Computed values

Compound	Symmetry	System	Theory	Remark	Result
(100)-oriented Ag<sub>3</sub>PO<sub>4</sub> surface	P-43n, #218	top layer half a layer of Ag, then 2 O, from the bulk band edges	hybrid DFT (HSE06)	-	ionization energy 6.69 eV
Cu<sub>0.492</sub>Rh<sub>0.508</sub>	Fm-3m, #225	random substitutional alloy	DFT (r2SCAN)	-	energy of formation 0.06 eV/atom
(111)-oriented AlCr<sub>5</sub>Se<sub>8</sub> surface	F-43m, #216	top layer half a layer of Cr, then Cr and 4 Se	DFT (r2SCAN)	-	work function 4.78 eV
cubic Y<sub>2</sub>O<sub>3</sub>	-	(Hf<sub>Y</sub>–Si<sub>Y</sub>) defect complex	hybrid DFT (HSE06)	-	transition level above valence band (-1/-2) 5.48 eV; transition level below conduction band (-1/-2) 0.18 eV
BaNiF6	R-3m	(01-12) surface, ending in F over 2 F	r2SCAN+U	-	filled surface states above valence top 0.65 eV; empty surface states below conduction bottom 0.18 eV; tensile surface stress averaged over directions 1.0 N/m
(100)-oriented half-Heusler ScNiBi surface	-	top layer Ni, then ScBi, from the bulk band edges	DFT (r2SCAN)	-	ionization energy 3.67 eV
(100)-oriented NbSiSb surface	P4/nmm, #129	top layer NbSiSb, then NbSiSb	DFT (r2SCAN)	-	tensile surface stress averaged over directions 1.0 N/m
Ca<sub>3</sub>InP<sub>3</sub>	Pnma, #62	Ca<sub>In</sub>	r2SCAN with HSE06 band edges	further charges may be stable	unpaired electrons (charge 0) 1; unpaired electrons (charge -1) 0.00
orthorhombic V<sub>2</sub>O<sub>5</sub>	Pmmn, #59	Si<sub>V</sub>	r2SCAN+rVV10 with HSE06 band edges	-	transition level above valence band (0/-1) 1.96 eV; transition level below conduction band (0/-1) 1.30 eV
Sc2O3	Ia-3	Fe migration by the interstitial mechanism, bixbyite, charge +1, unpaired electrons: 3	DFT (r2SCAN)	-	migration barrier (in all three dimensions) 1.28 eV
Si	-	(Al<sub>Si</sub>–Sn<sub>Si</sub>) defect complex	hybrid DFT (HSE06)	-	binding energy (positive if they attract) (Al_Si(-1) + Sn_Si(0) → Al_Si–Sn_Si(-1)) -0.07 eV
(001)-oriented Ca<sub>2</sub>Ir<sub>2</sub>Ge surface	C2/c, #15	top layer half a layer of Ge, then Ca	DFT (r2SCAN)	-	work function 3.02 eV
AlPS<sub>4</sub>	P-42c, #112	Mg<sub>Al</sub>	r2SCAN+rVV10 with HSE06 band edges	-	zero phonon line (electron capture at charge 0) 2.53 eV; relaxation energy (electron capture at charge 0) 0.66 eV; mean phonon energy (electron capture at charge 0) 37 meV; lower bound on the Huang Rhys factor (electron capture at charge 0) 17.8; classical barrier to nonradiative capture (electron capture at charge 0) 1.32 eV; emission peak if radiative (electron capture at charge 0) 1.87 eV
(110)-oriented Pd<sub>3</sub>In<sub>7</sub> surface	Im-3m, #229	top layer Pd, then In	DFT (r2SCAN)	-	work function 4.26 eV
Cu3Sn	P63/mmc	dilute Ru solute	DFT (r2SCAN)	it replaces Cu; with a chemical potential of 0.0 eV for the replaced atom	heat of solution from its element 0.36 eV
baddeleyite-type HfO<sub>2</sub>	-	(Ca<sub>Hf</sub>–In<sub>Hf</sub>) defect complex	DFT (r2SCAN)	the host may rearrange around Ca_Hf–In_Hf(-1); the host may rearrange around Ca_Hf(0)	binding energy (positive if they attract) (Ca_Hf(0) + In_Hf(-1) → Ca_Hf–In_Hf(-1)) 0.54 eV
(110)-oriented olivine-type Ca<sub>2</sub>GeS<sub>4</sub> surface	-	top layer S, then S	r2SCAN+rVV10	-	filled surface states above valence top 1.84 eV; empty surface states below conduction bottom 0.13 eV; tensile surface stress averaged over directions 0.4 N/m
(010)-oriented beta-Sn<sub>2</sub>P<sub>2</sub>O<sub>7</sub> surface	P-1, #2	top layer Sn, then O, from the bulk band edges	hybrid DFT (HSE06)	-	ionization energy 6.12 eV
(311)-oriented PrNi<sub>4</sub>Cd surface	F-43m, #216	top layer Ni, then Pr and, on the other side, top layer Cd, then 3 Ni	DFT (r2SCAN)	-	mean surface energy 1.57 J/m²; mean tensile surface stress averaged over directions 2.0 N/m
(001)-oriented Ba<sub>2</sub>B<sub>2</sub>O<sub>5</sub> surface	P2<sub>1</sub>/c, #14	top layer O, then Ba, from the bulk band edges	hybrid DFT (HSE06)	-	ionization energy 5.51 eV
HgGa<sub>4</sub>As<sub>4</sub>Se	R3m, #160	Mn<sub>Ga</sub>, Wyckoff position 3a (0, 0, 0.8)	r2SCAN+rVV10 with HSE06 band edges	-	transition level above valence band (0/-1) 0.11 eV; transition level below conduction band (0/-1) 0.88 eV
(100)-oriented BiSnBS<sub>4</sub> surface	P2<sub>1</sub>, #4	top layer half a layer of S, then B, from the bulk band edges	hybrid DFT (HSE06)	-	ionization energy 6.04 eV
baddeleyite (ZrO<sub>2</sub>)	-	(Ca<sub>Zr</sub>–Ga<sub>Zr</sub>) defect complex	DFT (r2SCAN)	the host may rearrange around Ca_Zr–Ga_Zr(-1)	transition level above valence band (-1/-3) 1.03 eV
(010)-oriented Sn(SCN)F surface	Pnma, #62	top layer Sn(SCN)F, then Sn(SCN)F	r2SCAN+rVV10	-	outer atoms move out from slab middle (Sn) -0.16 Å; outer atoms move out from slab middle (C) -0.15 Å; outer atoms move out from slab middle (N) -0.29 Å; outer atoms move out from slab middle (S) 0.03 Å; outer atoms move out from slab middle (F) -0.01 Å